Simulation summary

At the r²SCAN+rVV10 level, WMo3S8 [P6_3/mmc, hexagonal] (temperature: 300) shows a share of the heat-carrying phonons' scattering that is by four-phonon collisions at 300 K by the Boltzmann equation in r2SCAN of 1.4 % and a free path beyond which half of the heat is carried at 300 K by the Boltzmann equation in r2SCAN of 202.8 nm.

At the r²SCANh level, SrRu2Rh2B4 [P-4, tetragonal] shows a theoretical band gap of 0.00 eV.

At the r²SCAN, from the Fermi surface level, Be2GaC [P-3m1, trigonal] shows a mean plasma frequency of 7.16 eV.

According to r²SCAN+rVV10, the (114) surface of Cs5RbIn2Bi2As2 [C2] (remark: perhaps lowered by a distortion) has a surface energy of 0.26 J/m².

At the DFT-r2SCAN level, Sc2O2Te [C2/c, monoclinic] shows a magnetic moment of 0.00 μB per atom.

At the DFT-PBEsol level, Zn3BeB6O13 [R3m, rhombohedral] shows a magnetic moment of 0.00 μB per atom.

According to DFT-r2SCAN, grossite (CA2) has a theoretical band gap of 4.77 eV.

According to Meep, on r²SCAN+D4 with the gap of HSE06, La2HAsO2 [Cmcm] has a wire-grid extinction ratio at 193 nm of 36.9 dB and a wire-grid transmittance at 193 nm of 23 %.

At the DFT-r2SCAN level, the (11-22) surface of Hf5Al3N [P63/mcm] shows a surface energy of 1.97 J/m².

At the DFT-r2SCAN level, Na5LiB6O12 [C2, monoclinic] shows a shear modulus of 22 GPa and a Young's modulus of 59 GPa.

According to DFT-HSE06, ScGaTi2Sn2Nb2O16 [P2, monoclinic] has a theoretical band gap of 3.86 eV.

At the a learned potential, harmonic, on a structure that the potential relaxed and DFT didn't level, BiGaO3 [Amm2] shows a lowest optical phonon at Γ (negative if imaginary) by a learned potential of 61 cm⁻¹, a highest phonon at Γ without the LO shift by a learned potential of 678 cm⁻¹, a lowest phonon among the waves that double the cell (negative if imaginary) by a learned potential of -65 cm⁻¹, a most imaginary phonon (negative, or 0 if there is none) by a learned potential of -65 cm⁻¹ and a top of the phonon spectrum by a learned potential of 745 cm⁻¹.

According to DFT-r2SCAN, Pt5InBi [P4/mmm] has a shear modulus of 47 GPa and a Young's modulus of 128 GPa.

At the r²SCANh level, yttrium sesquitelluride [Immm, orthorhombic] shows a theoretical least direct gap of 2.11 eV, a density of 5.20 g/cm³ and an energy above competing phases of 27 meV/atom.

At the r²SCAN+rVV10 level, a PbSn2S5(1 0 7) slab [Pnma, orthorhombic] shows a surface energy of 0.39 J/m².

At the r²SCAN+rVV10 level, RuSiSe [Pmn2_1, orthorhombic] (temperature: 300, grain: 20) shows a lattice thermal conductivity in its best direction at 300 K by the Boltzmann equation in r2SCAN of 27.87 W/(m K), a mean lattice thermal conductivity with one isotope of each element at 300 K by the Boltzmann equation in r2SCAN of 28.72 W/(m K), a share of the heat-carrying phonons' scattering that is by four-phonon collisions at 300 K by the Boltzmann equation in r2SCAN of 2.3 %, a free path beyond which half of the heat is carried at 300 K by the Boltzmann equation in r2SCAN of 66.3 nm, a lattice thermal conductivity along a at 300 K by the Boltzmann equation in r2SCAN of 27.87 W/(m K) and a lattice thermal conductivity along b at 300 K by the Boltzmann equation in r2SCAN of 23.98 W/(m K).

At the DFT-HSE06 level, GaGeP [P3m1, trigonal] shows a theoretical band gap of 1.00 eV.

At the DFT-PBEsol level, spinel CuCr2Te4 shows a phonon-limited resistivity at 300 K along the best direction of 59.05 μΩ cm, a mean spin polarisation of a current that phonons alone scatter of -69 %, a size of the mean spin polarisation of a current that phonons alone scatter of 69 % and a largest spin polarisation along any direction of a current that phonons alone scatter of 69 %.

At the DFT-r2SCAN level, a PdPtSe2(1 1 0) slab [P4_2/m, tetragonal] shows a surface energy of 0.84 J/m².

According to DFT-r2SCAN, CdSc2O4 [Pnma, orthorhombic] has a density of 5.41 g/cm³, an energy above competing phases of 58 meV/atom and a cohesive energy of 5.98 eV/atom.

At the DFT-r2SCAN level, IrPt3Cu4As [Amm2, orthorhombic] shows a density of 14.37 g/cm³, an energy above competing phases of 158 meV/atom, a cohesive energy of 4.81 eV/atom and a states at Fermi level of 0.49 per eV per atom.

According to DFT-PBEsol, TiMoC2 [I4_1/amd, tetragonal] has a logarithmic mean energy of the phonons that couple of 20.3 meV, a London penetration depth without defects of 51 nm, a coherence length without defects of 14 nm, a spread of the superconducting gap over the Fermi surface of 34 % and a product of λ and the phonons' mean square energy of 1455 meV².

According to r²SCAN+rVV10, ZnGe4Te5 [P3m1] has a volume of 27.5 Å³ per atom.

According to G0W0 from r²SCAN, with spin-orbit coupling where it matters, at 300 K, Cd2GeSiAs2P2 [P1, triclinic] (start: r²SCAN, carriers: holes) has a density-of-states mass of the holes by G0W0 of 0.35 mₑ.